crystal	system	method	remark	solute binding energy relative to an interstitial site in bulk Ru, negative if bound [eV]
B impurity at the (21-31) twin boundary of hcp Ru	most favorable interstitial site, 1 solute per 0.93 nm² of boundary	DFT (r2SCAN)	this method missed its lab check	-2.27